Calculated properties

Task: estimate the PET-OMat-S (machine-learned potential) result for PdCu$_{4}$Au (F$\bar{4}$3m).
Answer: lowest q = 0 optical phonon frequency ν$_{opt}$ (minus sign if imaginary) 49.94 1/cm

Q: What does r2SCAN give for B3P2Sb (P-4m2)?
A: The mean atomic volume is 13.6 Å³/atom.

Task: estimate the HSE12s+SOC result for Mo$_{5}$Ta$_{3}$ (P4/mmm).
Answer: computed VBM–CBM gap 0.00 eV

Q: What does r2SCAN give for RhAgSe$_{2}$ (R3m) (remark: doubtful)?
A: The hole effective mass (harmonic mean over directions) is 0.580 m₀.

Task: estimate the HISS result for PtIrTiMg (I$\bar{4}$m2).
Answer: computed VBM–CBM gap 0.00 eV

Q: What does SevenNet-0 (machine-learned potential) give for Cu2Zn3O5 (R3m)?
A: The formation energy per atom is -1.04 eV per atom.

Task: estimate the rev-vdW-DF2 result for SnIrSc (F$\bar{4}$3m).
Answer: bulk elastic modulus 122 GPa

Task: estimate the optB88-vdW result for InCu$_{2}$Au (I$\bar{4}$m2).
Answer: near-Fermi-level density of states (DOS, window half-width ≈ 0.2 eV) 0.306 states/eV per atom and average Fermi velocity 10.35 10⁵ m/s